First-principles data

When In3Al2SbTe6 (C2/m) is calculated with DFT (PBEsol), the density of states within about 0.4 eV of the Fermi level is 0.307 states/eV per atom. When Pt4Te3SSe4 (Cm) is calculated with r2SCAN+D3(BJ), the density of states within about 0.4 eV of the Fermi level is 0.282 states/eV per atom, the highest zone-centre vibration of the computed cell is 285.9 cm⁻¹ and the energy of mixing from PtSSe and PtTeSe in the P2/m structure is 11.80 meV/atom. We ran hybrid DFT (HSE06) on MgTaN2 (R-3m) and found that its density of states within about 0.4 eV of the Fermi level is 0.217 states/eV per atom. When Sc3Ni (Immm) is calculated with DFT (PBEsol), the density of states within about 0.4 eV of the Fermi level is 1.067 states/eV per atom. We ran vdW-DF-C09 on ScCdSn (Cmcm) and found that its density of states within about 0.4 eV of the Fermi level is 0.486 states/eV per atom. We ran DFT (PBEsol) on Pt3Pd6TlCd2 (C2/m) and found that its density of states within about 0.4 eV of the Fermi level is 0.838 states/eV per atom, its shear modulus (Hill average) is 40.99 GPa, its Young's modulus (Hill average) is 114.5 GPa, its highest zone-centre vibration of the computed cell is 200.0 cm⁻¹, its Poisson's ratio (Hill average) is 0.396 and its longitudinal speed of sound in a polycrystal is 4.056 km/s. We ran WC on TaVSn2 (Imm2) and found that its density of states within about 0.4 eV of the Fermi level is 0.690 states/eV per atom. We ran r2SCAN+SOC on Ta2NbN3 (P63/mmc) and found that its density of states within about 0.4 eV of the Fermi level is 0.250 states/eV per atom. When SnGe2Si (Pmm2) is calculated with WC, the density of states within about 0.4 eV of the Fermi level is 0.063 states/eV per atom. When Hf4PbGeAs6 (I-42m) is calculated with HISS, the density of states within about 0.4 eV of the Fermi level is 0.334 states/eV per atom and the energy of mixing from Hf2GeAs3 and Hf2PbAs3 in the P-4m2 structure is 22.06 meV/atom. We ran DFT (LDA) on Cu3Co (Pm-3m) and found that its density of states within about 0.4 eV of the Fermi level is 1.315 states/eV per atom, its spin polarisation near the Fermi level is -66.98 % and its largest spin moment on one atom is 1.228 μB. When HgGaAsTe (Cm) is calculated with DFT (PBEsol) (remark: doubtful: it relaxed to a cell whose proportions differ from the given one's by over 8%), the density of states within about 0.4 eV of the Fermi level is 0.097 states/eV per atom. When HfWN2 (P-6m2) is calculated with DFT (PBEsol), the density of states within about 0.4 eV of the Fermi level is 0.402 states/eV per atom. When Pd6HfSn (Fm-3m) is calculated with TM, the density of states within about 0.4 eV of the Fermi level is 0.202 states/eV per atom. We ran PBEsol+SOC on Sr2RuCdO6 (C2/m) and found that its density of states within about 0.4 eV of the Fermi level is 0.394 states/eV per atom, its largest spin moment on one atom is 1.244 μB and its largest orbital moment on one atom, in size is 0.088 μB. We ran AM05 on CaLaAlGaSi2 (C2/m) and found that its density of states within about 0.4 eV of the Fermi level is 0.434 states/eV per atom.